DFT results

- Li4(I2)(TeO3)2 (space group P21/c): DFT-HSE06 theoretical direct band gap 1.60 eV
- Ti(SeO3)2 (space group P3): DFT-HSE06 theoretical direct band gap 4.30 eV
- wurtzite MgTe: DFT-HSE06 theoretical direct band gap 3.38 eV, theoretical energy gap including spin-orbit interaction 3.09 eV; vs expt.: band gap = 3.49 eV (β, wurtzite, direct)
- PdTeIBr (space group P-1): DFT-HSE06 theoretical direct band gap 1.26 eV
- RaIF (space group P4/nmm): r2SCAN+rVV10 theoretical direct band gap 4.61 eV
- Li2TcN3 (space group Cmc21): DFT-HSE06 theoretical direct band gap 2.70 eV
- NaMgAs (space group P4/nmm): DFT-HSE06 theoretical direct band gap 1.76 eV, ρ 2.95 g/cm^3
- NaAcO2 (space group R-3m): DFT-HSE06 theoretical direct band gap 5.01 eV, ρ 6.66 g/cm^3
- langasite-type Ba3Ga3NbSi2O14: DFT-HSE06 theoretical direct band gap 5.31 eV
- SrMgH4 (space group Cmc21): DFT-HSE06 theoretical direct band gap 4.21 eV
- Hg2MoO4 (space group I222): DFT-HSE06 theoretical direct band gap 3.13 eV
- CaI2 (space group Pnnm): DFT-HSE06 theoretical direct band gap 4.54 eV
- Rb3F5 (space group P4/mmm): DFT-r2SCAN theoretical direct band gap 1.25 eV
- Tl4Ta2S11 (space group P-1): DFT-HSE06 theoretical direct band gap 2.19 eV
- FePS (space group P21/c): DFT-HSE06 theoretical direct band gap 2.29 eV
- ordered KBr0.5Cl2.5 (space group C2/m): r2SCAN+rVV10 theoretical direct band gap 2.64 eV
- MgAs2O6 (space group P-31m): DFT-HSE06 theoretical direct band gap 5.41 eV
- Hg3TiMoO2F8 (space group P-1): DFT-HSE06 theoretical direct band gap 3.24 eV
- NbO2F (space group Cmmm): DFT-r2SCAN theoretical direct band gap 2.86 eV; vs expt.: NbO2F (ReO3 type, Pm-3m): optical gap = 3.1 eV (diffuse reflectance)
- CeTaN3 (space group R3c): DFT-HSE06 theoretical direct band gap 2.10 eV
- YAgTe2 (space group P3m1): DFT-HSE06 theoretical direct band gap 2.47 eV, ρ 5.86 g/cm^3, E_hull (compound itself excluded from the hull) 11 meV atom⁻¹; vs expt.: density = 6.6 g/cm³ (trigonal, CuScS2 type, X-ray)
- K2ZnOsO6 (space group Fm-3m): DFT-HSE06 theoretical direct band gap 2.17 eV, theoretical energy gap including spin-orbit interaction 2.10 eV
- Rb2NaGaF6 (space group Fm-3m): DFT-HSE06 theoretical direct band gap 8.66 eV
- alpha-SrCN2: DFT-HSE06 theoretical direct band gap 5.48 eV